Relaxed structures from a DFT study of the reaction Si-O + HCl → Si-Cl + H-O of one molecule with one Si-O bond in amorphous HfSiO4

They can include metastable forms, forms that only their symmetry keeps from distorting, and reference structures, such as a clean host or a free molecule. Many lattices were held, and may come from another functional. Learned potentials proposed many of the starting structures, and made any amorphous part.

A cell of the film after the reaction (1 Cl, 1 H, 18 Hf, 72 O and 18 Si atoms), relaxed in r2SCAN+rVV10:
110
Lattice="11.572 0.3556 0.354 0.3579 11.0321 -0.2844 0.3497 -0.2862 11.2527" pbc="T T T"
Hf 0.758 9.677 -0.123
O 1.366 0.448 0.049
Hf 3.6 0.836 0.154
O 5.506 1.297 0.273
Si 7.251 7.216 0.255
O 10.366 9.399 0.388
O 8.332 11.239 0.38
O 4.127 10.07 0.625
O 5.964 8.116 0.667
Si 7.033 1.544 0.754
O 11.516 3.911 0.807
O 2.576 4.569 0.853
Si 9.603 10.654 1.165
O 10.575 0.633 1.432
O 2.597 2.034 1.47
Si 11.022 5.337 1.525
Hf 0.416 1.719 1.562
O 7.96 6.953 1.705
O 1.34 9.272 1.74
O 0.611 5.648 2.095
O 7.05 2.037 2.304
Si 2.148 5.134 2.272
O 9.67 5.093 2.335
O 7.024 4.62 2.356
Si 8.192 5.673 2.644
O 9.108 10.148 2.609
O 3.257 6.152 2.889
O 4.812 3.319 2.958
O 1.43 0.621 3.117
Si 6.417 3.313 3.103
Si 1.177 10.142 3.082
Hf 3.289 2.149 3.294
O 11.27 3.112 3.399
O 2.066 3.992 3.436
O 4.375 0.553 3.675
O 11.226 10.899 3.774
H 8.239 8.093 4.084
Si 9.82 10.057 4.082
O 8.196 6.045 4.226
Cl 10.909 8.194 4.151
Si 3.323 6.247 4.51
O 1.781 9.678 4.536
Hf 0.445 3.439 4.732
O 6.836 3.37 4.664
O 8.389 8.815 4.725
O 1.833 6.7 4.986
O 2.241 2.2 5.066
O 4.18 7.546 5.061
Si 4.63 0.35 5.25
O 9.277 11.098 5.186
O 6.355 10.589 5.298
O 4.053 5.103 5.46
O 3.711 10.665 5.644
O 10.821 5.312 5.75
O 4.788 1.918 5.875
Hf 1.337 0.494 6.012
Hf 8.719 5.333 5.968
O 11.346 2.23 6.111
Hf 2.696 8.628 6.12
Si 8.148 8.303 6.319
O 8.784 3.381 6.443
O 6.65 7.748 6.351
O 1.532 4.341 6.471
Hf 0.566 6.167 6.536
Hf 6.54 3.067 6.615
Hf 3.238 3.22 6.653
Hf 5.142 6.59 6.731
Si 7.11 10.816 6.714
Hf 9.53 1.442 6.797
O 9.153 7.131 6.801
O 0.709 8.242 6.757
O 6.796 5.209 6.941
O 7.36 1.273 7.022
O 11.378 11.1 7.004
O 8.201 9.691 7.132
O 1.977 10.188 7.333
O 2.612 6.784 7.4
O 2.311 1.648 7.477
O 4.322 8.639 7.486
O 4.854 3.69 7.712
O 5.967 10.799 7.849
Si 11.771 9.897 8.082
Si 4.972 9.728 8.504
O 7.297 3.268 8.742
O 4.84 6.251 8.68
O 10.527 9.015 8.726
O 9.331 1.584 8.771
O 11.45 6.127 8.784
Hf 1.675 0.715 9.206
O 0.418 2.207 9.191
Hf 6.07 4.764 9.305
O 3.881 10.686 9.259
Hf 2.84 6.595 9.37
Si 8.627 2.766 9.586
O 12.186 10.602 9.579
O 9.624 4.045 9.74
O 2.281 4.638 9.662
O 5.717 8.927 9.689
Hf 11.523 4.377 9.979
O 1.235 7.699 9.998
Hf 10.599 7.648 10.098
O 3.018 2.145 10.208
O 4.806 3.975 10.506
O 8.705 7.586 10.533
Si 3.248 3.685 10.642
O 7.099 5.621 10.709
O 3.822 7.482 10.839
O 8.104 2.36 11.064
Si 5.071 8.478 11.137
O 11.141 5.934 11.423

A cell of the film with the gas or its products, at a minimum along the reaction's path (1 Cl, 1 H, 18 Hf, 72 O and 18 Si atoms), relaxed in r2SCAN+rVV10:
110
Lattice="11.572 0.3556 0.354 0.3579 11.0321 -0.2844 0.3497 -0.2862 11.2527" pbc="T T T"
Hf 0.679 9.761 -0.131
O 1.29 0.526 0.06
O 10.782 6.257 0.182
Si 7.285 7.229 0.22
Hf 3.501 0.814 0.277
O 10.271 9.496 0.361
O 5.366 1.417 0.518
O 6.039 8.199 0.59
O 4.09 10.004 0.553
O 11.47 3.933 0.842
O 7.989 0.506 0.892
Si 6.93 1.723 0.865
O 2.643 4.405 0.993
Si 9.533 10.711 1.23
Si 11.05 5.388 1.539
O 10.554 0.606 1.601
Hf 0.358 1.685 1.745
O 8.05 7.088 1.656
O 1.441 9.336 1.664
O 2.46 1.833 1.774
O 0.684 5.76 2.011
O 7.097 4.852 2.348
Si 2.18 5.215 2.289
O 7.016 2.284 2.385
O 9.741 5.266 2.432
O 8.95 10.157 2.603
Si 8.272 5.886 2.694
O 3.281 6.252 2.881
O 4.864 3.676 2.954
Si 6.465 3.604 3.137
Si 1.003 9.848 3.123
Hf 3.45 2.438 3.354
O 11.302 3.297 3.426
O 0.701 0.465 3.467
O 4.329 0.684 3.546
O 2.093 4.163 3.54
O 11.139 9.56 3.784
Si 9.614 10 4.066
O 8.234 6.132 4.288
Si 3.317 6.258 4.516
O 1.824 9.592 4.509
O 6.857 3.637 4.702
O 8.922 8.71 4.736
Hf 0.456 3.528 4.797
O 2.235 2.234 4.997
O 1.823 6.707 5.001
O 4.17 7.573 5.047
Si 4.608 0.422 5.112
O 6.353 10.668 5.118
O 9.186 0.358 5.152
O 4.077 5.154 5.489
O 3.699 10.757 5.528
O 4.78 2.026 5.696
O 10.821 5.385 5.777
Hf 1.33 0.495 5.86
Hf 8.717 5.4 6.008
Hf 2.645 8.596 6.107
O 11.357 2.311 6.156
O 6.794 7.84 6.208
Si 8.331 8.353 6.194
O 8.787 3.432 6.477
O 1.55 4.384 6.507
Hf 6.537 3.127 6.605
Hf 3.229 3.234 6.647
Hf 0.531 6.227 6.598
O 0.601 8.297 6.594
Si 7.054 10.842 6.576
Hf 5.257 6.735 6.651
Hf 9.529 1.502 6.755
O 7.341 1.295 6.886
O 9.207 7.166 6.885
O 8.274 9.834 6.861
O 6.794 5.285 6.998
O 11.345 11.139 6.961
O 1.96 10.189 7.266
O 2.312 1.646 7.423
O 4.317 8.662 7.397
O 2.433 6.891 7.48
O 4.848 3.631 7.712
O 5.86 10.788 7.651
Si 11.786 9.934 8.016
Si 4.915 9.761 8.443
O 4.766 6.263 8.544
O 7.251 3.31 8.699
O 10.607 9.01 8.718
O 9.244 1.59 8.786
O 11.446 6.128 8.828
Hf 1.686 0.756 9.173
O 0.438 2.248 9.165
Hf 6.036 4.841 9.251
O 3.885 10.733 9.267
Hf 2.811 6.583 9.404
H 8.524 0.116 9.458
Cl 7.984 10.271 9.538
O 12.193 10.659 9.53
Si 8.545 2.807 9.585
O 5.614 8.868 9.589
O 9.586 4.04 9.757
O 2.209 4.656 9.792
Hf 11.484 4.378 10.026
Hf 10.624 7.66 10.111
O 1.256 7.75 10.073
O 3.021 2.148 10.326
O 8.733 7.499 10.432
O 4.743 4.101 10.456
Si 3.232 3.702 10.702
O 7.048 5.646 10.704
O 3.904 7.326 10.863
O 7.917 2.463 11.038
Si 5.075 8.426 11.08

A cell of the film with the gas or its products, at a minimum along the reaction's path (1 Cl, 1 H, 18 Hf, 72 O and 18 Si atoms), relaxed in r2SCAN+rVV10:
110
Lattice="11.572 0.3556 0.354 0.3579 11.0321 -0.2844 0.3497 -0.2862 11.2527" pbc="T T T"
Hf 0.635 9.707 -0.105
O 1.245 0.466 0.097
Si 7.287 7.179 0.184
Hf 3.387 0.634 0.352
O 10.258 9.408 0.446
O 8.201 11.191 0.367
O 5.274 1.08 0.539
O 6.008 8.068 0.644
O 3.958 9.796 0.588
Si 6.826 1.428 0.82
O 11.604 3.841 0.933
O 2.767 4.359 0.923
Si 9.475 10.673 1.195
Si 11.156 5.342 1.448
O 10.452 0.638 1.508
O 8.035 6.919 1.602
Hf 0.293 1.702 1.721
O 1.351 9.325 1.712
O 2.423 1.744 1.831
O 0.807 5.772 1.859
O 7.327 4.553 2.223
Si 2.263 5.169 2.202
O 7.014 1.976 2.337
O 9.909 5.335 2.443
Si 8.357 5.719 2.617
O 4.902 3.519 2.653
O 8.93 10.383 2.669
Si 6.489 3.39 2.941
O 3.335 6.198 2.871
Si 0.956 9.858 3.172
Hf 3.484 2.388 3.336
O 2.109 4.107 3.447
O 0.678 0.464 3.535
O 11.229 3.219 3.489
O 4.377 0.634 3.601
O 11.071 9.64 3.876
Si 9.578 10.184 4.143
O 8.206 6.005 4.212
O 6.668 3.481 4.532
Si 3.318 6.241 4.501
O 1.831 9.566 4.516
Hf 0.489 3.536 4.755
O 8.823 8.92 4.807
O 2.263 2.248 5.011
O 1.831 6.688 4.995
O 4.177 7.561 5.034
Si 4.616 0.393 5.179
O 9.195 0.503 5.304
O 6.345 10.661 5.326
O 4.098 5.137 5.466
O 3.691 10.732 5.564
O 4.757 1.994 5.725
O 10.821 5.371 5.732
Hf 1.324 0.495 5.855
Hf 8.749 5.444 5.968
Hf 2.651 8.591 6.11
O 11.392 2.367 6.205
O 8.669 3.436 6.2
O 6.915 7.712 6.205
Si 8.383 8.406 6.263
Hf 6.536 3.111 6.426
O 1.555 4.41 6.502
O 0.568 8.317 6.535
Hf 0.471 6.246 6.585
Hf 5.285 6.744 6.597
Hf 3.206 3.23 6.678
O 9.359 7.223 6.815
Si 7.077 10.873 6.767
Hf 9.594 1.683 6.89
O 7.357 1.333 7.021
O 6.821 5.206 7.007
O 8.208 9.775 7.126
O 11.029 0.167 7.292
O 1.975 10.157 7.258
O 2.298 1.639 7.447
O 4.435 8.661 7.359
O 2.358 6.947 7.512
O 4.914 3.57 7.674
O 5.957 10.822 7.929
Si 11.802 9.915 8.01
O 4.707 6.227 8.451
Si 4.963 9.69 8.521
O 9.731 3.297 8.57
O 10.636 8.971 8.736
O 11.296 6.05 8.76
O 7.249 3.146 8.855
Hf 1.722 0.688 9.187
H 6.632 2.478 9.229
Hf 5.989 4.867 9.15
O 0.677 10.212 9.185
Cl 9.107 0.75 9.311
O 0.468 2.132 9.324
O 3.837 10.559 9.324
Hf 2.746 6.498 9.404
O 2.32 4.54 9.688
O 5.67 8.788 9.656
Si 8.692 2.815 9.873
Hf 11.17 4.188 9.88
Hf 10.632 7.595 10.116
O 1.227 7.668 10.134
O 3.094 2.016 10.342
O 4.834 3.948 10.362
O 8.722 7.564 10.447
O 7.085 5.655 10.543
Si 3.299 3.594 10.64
O 3.943 7.139 10.822
O 9.515 3.78 10.894
O 7.585 2.261 11.004
Si 5.055 8.287 11.107
O 11.187 5.847 11.309

A cell of the film after the reaction (1 Cl, 1 H, 18 Hf, 72 O and 18 Si atoms), relaxed in r2SCAN+rVV10:
110
Lattice="11.572 0.3556 0.354 0.3579 11.0321 -0.2844 0.3497 -0.2862 11.2527" pbc="T T T"
Hf 0.638 9.71 -0.132
Si 7.228 7.196 0.233
Hf 3.332 0.758 0.282
O 10.228 9.394 0.257
O 0.145 3.854 0.436
O 5.253 1.227 0.491
O 7.857 0.246 0.642
O 3.961 9.956 0.6
O 9.831 2.495 0.673
O 5.989 8.163 0.651
Si 6.797 1.478 0.897
O 2.791 4.432 0.946
Si 9.443 10.564 1.137
Si 11.196 5.637 1.458
O 10.502 0.343 1.7
O 2.328 1.817 1.703
Hf 11.528 2.191 1.7
O 7.954 6.916 1.661
O 1.381 9.265 1.655
O 0.869 5.993 1.869
Si 2.277 5.272 2.205
O 7.459 4.452 2.298
O 6.963 1.926 2.445
O 9.953 5.463 2.435
O 8.824 10.014 2.509
Si 8.367 5.732 2.659
O 4.964 3.575 2.827
O 3.402 6.242 2.855
Si 6.55 3.37 3.092
Si 0.936 9.753 3.128
Hf 3.4 2.455 3.187
O 11.22 3.173 3.343
O 2.049 4.18 3.408
O 0.674 0.338 3.639
O 4.348 0.751 3.554
O 11.047 9.466 3.757
Si 9.523 9.936 3.973
O 8.217 5.991 4.246
Si 3.356 6.27 4.481
O 1.781 9.39 4.488
Hf 0.443 3.464 4.652
O 6.861 3.461 4.67
O 8.796 8.756 4.789
O 2.254 2.226 4.883
O 1.836 6.657 4.931
O 9.111 0.364 4.966
Si 4.594 0.403 5.107
O 4.184 7.57 5.069
O 6.292 10.593 5.219
O 4.099 5.124 5.409
O 3.654 10.707 5.438
Hf 1.309 0.429 5.674
O 10.823 5.333 5.686
O 4.8 1.932 5.8
Hf 8.724 5.337 5.988
O 11.343 2.284 6.09
Hf 2.657 8.584 6.12
O 6.759 7.723 6.222
Si 8.268 8.306 6.247
O 1.529 4.326 6.428
Hf 9.526 1.44 6.537
O 8.796 3.367 6.454
Hf 0.575 6.14 6.495
Hf 6.494 3.051 6.584
Hf 3.208 3.192 6.576
Hf 5.212 6.632 6.667
O 0.643 8.204 6.688
Si 7.022 10.799 6.66
O 11.233 11.035 6.828
O 7.391 1.215 6.889
O 9.193 7.112 6.861
O 6.814 5.184 7.004
O 8.164 9.727 7.048
O 1.89 10.218 7.163
O 2.28 1.637 7.355
O 2.56 6.79 7.383
O 4.328 8.684 7.451
O 4.791 3.703 7.627
O 5.907 10.844 7.826
Si 11.734 9.908 7.956
Si 4.913 9.768 8.511
O 7.135 3.147 8.639
O 4.84 6.27 8.594
O 10.471 9.069 8.629
O 11.405 6.106 8.73
Hf 1.64 0.74 9.07
O 0.419 2.289 9.141
Cl 9.305 1.151 9.222
H 7.078 2.376 9.224
Hf 6.08 4.791 9.23
O 3.779 10.684 9.267
Hf 2.83 6.615 9.355
O 12.174 10.619 9.453
O 5.658 8.963 9.69
O 2.269 4.678 9.755
O 1.246 7.759 9.944
Hf 11.592 4.462 9.994
Hf 10.523 7.679 9.976
O 9.639 4.04 10.092
O 2.96 2.126 10.289
O 4.798 3.946 10.362
O 8.647 7.54 10.445
Si 9.215 2.642 10.749
Si 3.266 3.668 10.654
O 7.026 5.612 10.709
O 3.899 7.32 10.841
Si 5.047 8.43 11.128
O 7.663 2.419 11.173
O 1.483 0.243 11.256
O 11.169 6.13 11.343
